DFT results

the gas-phase ion-pair formation e⁻ + Re(O)Me → ReO⁻ + CH3⁺ + e⁻ was studied in B2GP-PLYP-D3(BJ)//ωB97X-D3(BJ) (remark: not checked against measurements), where its thermochemical threshold energy at 0 K equals 11.66 eV.
Within B2GP-PLYP-D3(BJ)//ωB97X-D3(BJ), dissociative electron capture by As(SiH₃) in the gas phase to form As⁻ and SiH₃ (remark: not checked against measurements) is found to have a thermochemical threshold energy at 0 K of 1.69 eV.